RuCu4Al2 (space group I4mm) / PBEsol / N(E) within ~0.4 eV of E$_F$ 0.673 states/eV per atom
Ca$_2$GePd$_2$Sn$_3$ (space group Cm) / r2SCAN / formation energy per atom -0.66 eV per atom
CuGeMn$_2$ (space group P4/mmm), neutral Vac$_\text{Cu}$ center, relative to the pure elements, supercell of 32 atoms / MACE-MPA-0 (machine-learned potential) / E$_{form}$ 0.90 eV
TiPtSe4 (space group C2/m), sheet, 2 layers / rVV10 / conduction band minimum below the vacuum level 5.08 eV
CaMgY$_2$(110) surface (space group P4/mmm), 10.6-Å-thick slab / HSE06 / N(E) within ~0.2 eV of E$_F$ 0.839 states/eV per atom
BaMnSe$_3$Zn (space group Cmcm), Sb$_\text{Se}$ center (6-fold site), 1 in every 18 substituted / EV93 (remark: not the ground state) / cell spin magnetic moment 29 μB / largest single-site spin moment (m$_{max}$) 4.395 μB
La$_3$N$_2$S(11$\bar{2}$0) surface (space group P$\bar{3}$m1), 7.6-Å-thick slab / HSE06 (remark: doubtful: it includes the strain energy of another functional's geometry) / E$_{surf}$ 1.04 J/m^2
Ba$_2$LiO$_6$Pt (space group Fm$\bar{3}$m) / r2SCAN / unit cell dimension a 8.090 Å
ordered Ga$_{0.25}$Al$_{0.75}$As (space group P3m1), neutral Al$_\text{As}$ center (site 4 of 4), 32-atom simulation cell / r2SCAN (remark: doubtful) / cell spin magnetic moment 0.221 μB / largest single-site spin moment (m$_{max}$) 0.019 μB
YGaN2 (space group P3m1), (11-20) surface, 7.0 Å film / HSEsol / conduction band minimum below the vacuum level 1.86 eV
AuBaO$_2$ (space group P6$_3$/mmc) / HSE06 (remark: doubtful: it includes the strain energy of another functional's geometry) / formation energy per atom -1.21 eV per atom
P$_3$Ti$_5$ (space group P6$_3$/mcm), neutral Ti$_\text{P}$ center, 32-atom supercell, P-rich conditions / r²SCAN+D3(BJ)-ATM / E$_{form}$ 5.88 eV
ordered Mg$_{0.5}$Hg$_{0.5}$Se(100) surface (space group Pna2$_1$), 14.8-Å-thick slab / TM / theoretical lowest direct band-gap energy E$_{dir}$ 1.404 eV
LuPtAs (space group P63/mmc) / r2SCAN / N(E) within ~0.4 eV of E$_F$ 0.231 states/eV per atom
GeSi$_3$TaW (space group P4mm), Nb$_\text{W}$ center, 1 in every 4 substituted / r²SCAN+SOC / energy of substitution -0.75 eV
Sr3Al2SnGe (space group Imm2), (100) surface, 8.7 Å film / r²SCAN+D3(BJ)-ATM (remark: doubtful) / N(E) within ~0.2 eV of E$_F$ 0.348 states/eV per atom
BrCl$_2$Rb (space group R$\bar{3}$m), neutral Vac$_\text{Cl}$ center, relative to the pure elements, supercell of 48 atoms / HSE06 (remark: doubtful: it includes the strain energy of another functional's geometry) / E$_{form}$ 1.05 eV
CaSnZn(110) surface (space group F$\bar{4}$3m), 7.0-Å-thick slab / HSE06 / theoretical lowest direct band-gap energy E$_{dir}$ 0.421 eV
Ba$_2$CuZn(10$\bar{1}$0) surface (space group P6$_3$/mmc), 11.5-Å-thick slab / SevenNet-l3i5 (machine-learned potential) / E$_{surf}$ 0.33 J/m^2
GeNi$_3$(100) surface (space group I4/mmm), 7.2-Å-thick slab / WC (remark: doubtful: it includes the strain energy of another functional's geometry) / E$_{surf}$ 2.10 J/m^2
BeSeTeZn (space group P3m1) / TPSSh / theoretical band-gap energy 2.23 eV
NiO$_4$W(010) surface (space group P2$_1$/c), 7.0-Å-thick slab / PBEsol / conduction band minimum below the vacuum level 6.38 eV
YAl (space group Pm-3m) / PBEsol / Poisson's ratio (Voigt–Reuss–Hill average) 0.259
CoRh$_2$S$_4$ (space group Fd$\bar{3}$m) / HSE06 (remark: doubtful: it includes the strain energy of another functional's geometry) / formation energy per atom -0.46 eV per atom